Task: estimate the PBEsol result for RuWO<sub>5</sub> (#38).
Answer: calculated band-gap energy 0.0 eV

Q: What does BEEF-vdW give for Ta2O5 (Pmmn)?
A: The calculated band-gap energy is 2.5 eV.
Measurements on Ta2O5 (phase not stated) find a band gap of 3.9 eV.